Computed values

- Mo((CH3)3CN)2(N(CH3)2)2 adsorbed on Mo(321) precovered with 3.0 N(CH3)2 per nm², 1.67 nm² cell: rev-vdW-DF2 (remark: the program warned about an electronic state; an adsorbed state may be short-lived) intramolecular C–C bond length of the adsorbed species 1.54 angstrom, length of the longest Mo-N bond within the adsorbed species 1.98 angstrom, length of the longest C-N bond within the adsorbed species 1.45 angstrom
- CH3CH(CH3)OH adsorbed on Ru(0001) precovered with 2.9 tmm per nm², 1.02 nm² cell, tmm: trimethylenemethane: rev-vdW-DF2 intramolecular C–C bond length of the adsorbed species 1.52 angstrom, intramolecular C–O bond length of the adsorbed species 1.44 angstrom